First-principles data

r²SCAN gives nickel impurity at the CSL Σ5 (310)[001] symmetric tilt boundary in fcc copper (substituting for Cu 2.7 Å from the boundary plane, one solute atom per 0.81 nm²) (remark: this method missed its lab check) a segregation energy ΔE_seg from a bulk Cu substitutional site (negative if bound) of 0.06 eV.